Computed values

potassium hydride (R3m); DFT (PBEsol) (remark: without LO-TO splitting); highest zone-center phonon 786 cm-1
Cu₂CrO₂ (P3̄m1); r2SCAN+rVV10 (remark: not the ground state); formation energy -1.31 eV/atom
LuTe (P4/nmm); DFT (LDA); calculated band gap 0.00 eV
ordered In₀.₅Ga₀.₅Sb (P4̄m2), [110]–[001] shear strain: +5.4%; DFT (PBEsol) (remark: without LO-TO splitting); highest zone-center phonon 208 cm-1